- ZrO2(-111) (monoclinic, hydroxylated, bridging OH at 4.5 nm⁻²), surface Zr atom (bonded to 6 O, and to N of the adsorbate; 1.6 Å below the adsorbate-free surface's top heavy atom) beside intact adsorbed N2H4, 0.75 nm⁻² coverage: PBEsol ΔSCF on r2SCAN+rVV10 geometries (remark: its lab check passed, but had no case like this; its calibration, in a metal, may not carry over; less sure for a transition metal in a compound) binding energy E_b of the zirconium 3d5/2 level with respect to the vacuum level of the surface without adsorbates (calibrated to one measured line) 185.54 eV